DFT-r2SCAN predicts that the Mössbauer hyperfine parameters of 99Ru in CuRuTeO6 (C2/c) has a Ru isomer shift δ (vs. Ru metal) of -0.21 mm/s, a signed quadrupole coupling constant (QCC) of Ru of 0.60 mm/s, an EFG V_zz (Ru) of 7.70 ×10²¹ V/m² and a Ru quadrupolar asymmetry parameter η_Q of 0.20.
r²SCAN+rVV10 shifted to the HSE06 gap predicts that CsGd2CuSeS3 (Cmcm) has a calculated absorption onset relative to the band gap of 0.78 eV, an E_onset (direct absorption, α = 10/μm) of 3.32 eV, a coefficient of direct absorption for 589 nm light of 0.00 per μm and a theoretical maximum power conversion efficiency of a 0.5 μm thick solar cell from direct absorption of 9.4 %.
DFT-r2SCAN predicts that Ni4Cu2Zn (C2/m) has an average Bader volume of Ni of 11.2 Å^3, an average Bader volume of Cu of 10.9 Å^3 and an average Bader volume of Zn of 10.6 Å^3.
DFT-r2SCAN gives Ag2MnGeS4 (I-42m) a valence-band separation E_v1 − E_v2 within the VBM spin channel of 0.00 eV.
DFT-r2SCAN predicts that Mg8PdGa2 (C2/m) has an interband part of Im ε(ω) at a photon energy of 3 eV of 9.3 and an interband part of Im ε(ω) at a photon energy of 5 eV of 2.4.
r²SCAN+rVV10 predicts that Cs2AgNbS4 (Fddd) has an EFG V_zz (Nb) of 1.36 ×10²¹ V/m², a Nb quadrupolar asymmetry parameter η_Q of 0.09, an absolute value of eQV_zz/h at the niobium nucleus of 10.5 MHz, a max. NQR freq. (Nb) of 1.76 MHz, an EFG V_zz (S) of 4.48 ×10²¹ V/m² and a S quadrupolar asymmetry parameter η_Q of 0.48.
DFT-r2SCAN predicts that SrAu4 (I4/mmm) has a small-sphere absorption in water over the 400–700 nm range of 27 μm²/μm³ and a small-sphere absorption in water over the 700–1350 nm range of 6.9 μm²/μm³.
r²SCAN+rVV10 predicts that ordered Ba0.5Sr0.5As2 (Pm) has an absolute value of eQV_zz/h at the strontium nucleus of 10.7 MHz and a max. NQR freq. (Sr) of 1.67 MHz.
DFT-r2SCAN predicts that Cs2B4O5(OH)4·H2O (P-1) has a density of states effective mass for electrons of 0.56 m₀, a N_c at 300 K of 1e+19 cm^-3, an energy distance from the lowest conduction band to the next of 1.20 eV, a hole effective mass of 36 m₀, a m_dh* of 14 m₀ and a 300 K effective density of valence-band states N_V of 1.3e+21 cm^-3.
DFT-r2SCAN predicts that ScZnAlSn (Pmmm) has a maximum ρλ over the transport axes of 13.6 ×10⁻¹⁶ Ω m².
r²SCAN+rVV10 gives TaPtTe2 (P21/c) a Pt 5d contribution to N(E_F) in states per eV per Pt atom of 0.32, a Ta 5d contribution to N(E_F) in states per eV per Ta atom of 1.14, a Te 5s contribution to N(E_F) in states per eV per Te atom of 0.010 and a Te 5p contribution to N(E_F) in states per eV per Te atom of 0.25.
r²SCAN+rVV10 predicts that Ir(SH)Se (P3m1) has a H–S nearest-neighbor distance of 1.36 Å, an Ir–S nearest-neighbor distance of 2.36 Å and an Ir–Se nearest-neighbor distance of 2.51 Å.